Simulation summary

Cr<sub>7</sub>Ni<sub>2</sub>Sb<sub>8</sub> (P1) by r²SCAN => largest atomic moment 3.43 μB, magnetisation 0.79 T, size of the spin polarisation at Fermi level 50 %, lead of parallel spins over the best other order 4.2 meV per magnetic atom